Within DFT (r2SCAN), Mg1 Pt3 (Pm-3m, No. 221) is found to have a compression modulus of 205 GPa.
chalcopyrite ZnSiSb2 was studied in hybrid DFT (HSE06), where its volume equals 28 Å³ per atom.
Within hybrid DFT (HSE06), zinc-blende InP (F-43m) is found to have a theoretical direct gap Eg^dir of 1.42 eV and a bandgap calculated with spin–orbit coupling (SOC) of 1.39 eV. Experiment gives InP (F-43m) a band gap of 1.42 eV (zincblende, 0 K) and a band gap of 1.35 eV (300 K).
Within DFT (r2SCAN), Mg2 O12 Zr5 (P-1, No. 2) is found to have a volume of 12 Å³ per atom.
Within DFT (r2SCAN), Mg1 P2 (P4_12_12, No. 92) is found to have a formation energy per atom of -0.5 eV per atom.
Mn3 O8 V3 (P2/c, No. 13) was studied in DFT (r2SCAN), where its volume equals 11 Å³ per atom.
Zr3FeN (Cmcm) was studied in DFT (r2SCAN), where its theoretical density equals 6.96 g/cm³, its E_hull (compound itself excluded from the hull) equals 48 meV/atom, its E_coh equals 6.14 eV per atom and its D(EF) equals 0.69 per eV per atom.
Within r2SCAN+U, Ac2 Ni1 O4 (I4/mmm, No. 139) is found to have a theoretical density of 9.38 g/cm³ and an E_hull (compound itself excluded from the hull) of -21 meV/atom.
Within DFT (r2SCAN), a (001) slab of N15 Nb6 Zr7 (C2/m, No. 12) is found to have a WF of 2.4 eV.
Ge1 O32 Ti12 W2 (C2, No. 5) was studied in r2SCAN+rVV10, where its formation energy per atom equals -3.1 eV per atom.
Within r2SCAN+rVV10, Cd1 Cl1 H1 O1 (R-3m, No. 166) is found to have a modulus of rigidity (G) of 15 GPa and an elastic modulus of 39 GPa.
Ba5Sc2NbO9Br2 (P4mm) was studied in r2SCAN+rVV10, where its volume equals 18 Å³ per atom.